Sr₂InTaO₆ (P2₁/c) | HSE06 | ΔE_f -2.77 eV per atom
beta-Nb₂N | G₀W₀@r²SCAN | inelastic lifetime τ of 2 eV electrons in the G0W0 approximation 7.4 fs | inelastic mean free path of electrons at 2 eV from one-shot GW 2.4 nm | inelastic mean free path of electrons at 5 eV from one-shot GW 0.4 nm | quasihole lifetime at 2 eV from one-shot GW 7.6 fs | G0W0 hole inelastic mean free path at 2 eV 1.96 nm
Sr₄As₂O (I4/mmm) | PBEsol (remark: without LO-TO splitting) | highest optical phonon frequency at Γ 353 cm⁻¹
Hf₃C₂N (Immm), (010) surface plane | r²SCAN | surface energy γ 1.76 J/m²
Pr₅Bi₄Te (I4/m) | rev-vdW-DF2 | V/N 34.1 A^3/atom
TlAlSiO₄ (P2₁/c) | r²SCAN | ion-clamped dielectric constant (r²SCAN) 3.13
D019 Fe₃Sn (P6₃/mmc), (101̄0) surface plane | r²SCAN | E_vac − E_F 4.52 eV
Sb₂OSe₂ (C2/m) | r²SCAN+rVV10 | ΔE_f -0.67 eV per atom
Li₂Ni₁₂Si₇ (P6̄) | r²SCAN | avg. imaginary dielectric constant from band-to-band transitions (800–2500 nm) 44.2 | mean absorption cross section per unit volume of a small sphere in water at wavelengths from 700 to 1350 nm 4.7 μm² per μm³ | mean absorption cross section per unit volume of a small sphere in water at wavelengths from 400 to 700 nm 17.6 μm² per μm³
LiSc₂Mg₈ (C2/m) | r²SCAN | V/N 22.4 A^3/atom
stannite-type Cu₂HgSiTe₄, (102) surface plane | r²SCAN+rVV10 | surface energy γ 0.48 J/m²
Sc₄SbTe₃ (I4/mmm) | r²SCAN | second-largest principal plasma energy ħω_p as a fraction of the largest 1 | solar absorptance of a flat surface 57 % | daylight transmittance at a film thickness of 10 nm 56 % | plasmonic figure of merit −ε′/ε″ at 633 nm 0.00 | 633 nm reflectivity 26 % | polarization-dependent reflectance difference (633 nm) 0 points